Computed values

| Crystal | Symmetry | Case | Method | Result |
|---|---|---|---|---|
| tetragonal PuPd2Si2 | I4/mmm | - | r2SCAN+SOC | average DOS within approximately ±0.4 eV of the Fermi level 0.977 states/eV per atom; largest on-site spin moment 4.815 μB; maximum on-site orbital magnetic moment (absolute value) 1.689 μB |
| monoclinic La8Pt2Se2TeS3 | C2/m | -2.25% (100) biaxial strain | PBEsol | average DOS within approximately ±0.4 eV of the Fermi level 0.592 states/eV per atom; ΔE vs. the undeformed cell 16.53 meV per atom; average in-plane stress (σxx + σyy)/2 (tensile > 0) -4.765 GPa |